Calculated properties

r2SCAN run on CuCrTaS4 (space group Imma) finished: NN Cu–S separation = 2.24 Å, NN Cr–S separation = 2.43 Å, NN Ta–S separation = 2.46 Å
r2SCAN run on 9R polytype of BaIrO3 (space group #166) finished: NN Ir–O separation = 2.01 Å, NN Ba–O separation = 2.89 Å
r2SCAN run on Cd2(PO4)(OH) (space group #2) finished: NN H–O separation = 0.97 Å, NN P–O separation = 1.53 Å, NN Cd–O separation = 2.20 Å
r2SCAN+rVV10 run on Bi2SeS2 (space group #71) finished: NN Bi–S separation = 2.80 Å, NN Bi–Se separation = 2.92 Å
r2SCAN run on WFe5Al4 (space group P4/mmm) finished: NN Fe–Al separation = 2.51 Å, NN W–Fe separation = 2.60 Å
r2SCAN run on TiNiRhCu (space group F-43m) finished: NN Ni–Cu separation = 2.55 Å, NN Ti–Ni separation = 2.55 Å, NN Ti–Rh separation = 2.55 Å
r2SCAN run on PtInSb (space group #216) finished: NN Pt–In separation = 2.80 Å, NN Pt–Sb separation = 2.80 Å
r2SCAN run on YPd5Al (space group #123) finished: NN Pd–Al separation = 2.50 Å, NN Y–Pd separation = 2.88 Å
r2SCAN+rVV10 run on Na4Y3NpSe8 (space group #166) finished: NN Y–Se separation = 2.87 Å, NN Np–Se separation = 2.92 Å, NN Na–Se separation = 2.97 Å
r2SCAN run on LiPaPd2As2 (space group #164) finished: NN Pd–As separation = 2.53 Å, NN Li–Pd separation = 2.67 Å, NN Pa–As separation = 2.93 Å
r2SCAN+U run on Li2MgCr3(SO4)6 (space group #1) finished: NN S–O separation = 1.44 Å, NN Li–O separation = 1.90 Å, NN Cr–O separation = 1.95 Å, NN Mg–O separation = 1.99 Å
r2SCAN+rVV10 run on FrK2As (space group Fm-3m) finished: NN Fr–K separation = 3.59 Å, NN K–As separation = 3.59 Å
r2SCAN run on CaTiIr2Ga (space group #119) finished: NN Ir–Ga separation = 2.54 Å, NN Ti–Ir separation = 2.54 Å, NN Ca–Ir separation = 3.16 Å
r2SCAN+rVV10 run on CaSn2Se3 (space group #164) finished: NN Ca–Se separation = 2.96 Å, NN Sn–Se separation = 3.00 Å
r2SCAN+U run on LiTi3O6 (space group #8) finished: NN Ti–O separation = 1.83 Å, NN Li–O separation = 1.85 Å
r2SCAN run on Ti2Rh6H (space group #225) finished: NN Rh–H separation = 1.94 Å, NN Ti–Rh separation = 2.72 Å
r2SCAN run on Co3Rh2Se8 (space group #12) finished: NN Co–Se separation = 2.35 Å, NN Rh–Se separation = 2.45 Å
r2SCAN run on Ba2PtZn6 (space group #164) finished: NN Pt–Zn separation = 2.59 Å, NN Ba–Zn separation = 3.31 Å
r2SCAN run on RhIrZnSi (space group F-43m) finished: NN Ir–Zn separation = 2.56 Å, NN Rh–Si separation = 2.56 Å, NN Rh–Zn separation = 2.56 Å
r2SCAN+U run on CuMgGe2O6 (space group #15) finished: NN Ge–O separation = 1.73 Å, NN Cu–O separation = 1.92 Å, NN Mg–O separation = 2.04 Å
r2SCAN run on Sc3Ni2Ir (space group #123) finished: NN Sc–Ni separation = 2.73 Å, NN Sc–Ir separation = 2.77 Å
r2SCAN run on TaVMoFe (space group #216) finished: NN Ta–Fe separation = 2.67 Å, NN Ta–Mo separation = 2.67 Å, NN V–Mo separation = 2.67 Å
r2SCAN+rVV10 run on LaYAu2Bi4 (space group P4mm) finished: NN Au–Bi separation = 2.94 Å, NN Y–Au separation = 3.19 Å, shortest Bi–Bi distance = 3.27 Å, NN La–Bi separation = 3.33 Å
r2SCAN run on NiPtSi (space group #129) finished: NN Ni–Si separation = 2.30 Å, NN Pt–Si separation = 2.36 Å